DFT results

* U3Os2NiAl3 (space group P-62m): LDA density of states within about 0.2 eV of the Fermi level 1.881 states/eV per atom, spin polarisation near the Fermi level 50.24 %, largest spin moment on one atom 1.122 μB
* Ta3Zr2Fe2 (space group C2/m): vdW-DF2 density of states within about 0.2 eV of the Fermi level 0.902 states/eV per atom
* Al1 Cu2 Ti1 (space group Fm-3m), ε_biax = +1.2% in the (111) plane: HSE06 density of states within about 0.2 eV of the Fermi level 0.315 states/eV per atom, mean Fermi velocity 6.955 10⁵ m/s
* GdPd2Si2 (space group I4/mmm): PBEsol+SOC density of states within about 0.2 eV of the Fermi level 0.558 states/eV per atom, largest spin moment on one atom 6.758 μB, largest orbital moment on one atom, in size 0.045 μB
* hcp elemental chromium: r²SCAN-L density of states within about 0.2 eV of the Fermi level 1.423 states/eV per atom, mean Fermi velocity 3.360 10⁵ m/s, energy relative to the bcc structure 429.9 meV/atom
* S1 Te3 Ti1 V1 (space group P3m1): rVV10 density of states within about 0.2 eV of the Fermi level 0.655 states/eV per atom, spin polarisation near the Fermi level 50.61 %, largest spin moment on one atom 1.322 μB
* Co1 Ni2 Pt3 Si3 (space group Imm2), +1% strain applied along the [001] axis: PBEsol density of states within about 0.2 eV of the Fermi level 0.703 states/eV per atom, energy relative to the unstrained cell 0.862 meV/atom, uniaxial stress, positive in tension 1.920 GPa
* Co3 Rh1 Sc4 (space group P4/mmm): r2SCAN density of states within about 0.2 eV of the Fermi level 0.423 states/eV per atom